Computed values

With r²SCAN, we obtain for tetragonal Sc$_{3}$Pd$_{2}$Ag intermetallic in P4/mmm a density of electronic states g(E) within roughly 0.2 eV on either side of the Fermi level of 0.660 states/eV per atom.
Calculations on tetragonal Ta$_{5}$Pd$_{2}$ intermetallic in I4/mmm (uniaxial strain ∥ [100]: +2.4%) with PBEsol (remark: doubtful) yield an energy difference ΔE with respect to the unstrained lattice of 4.532 meV per atom.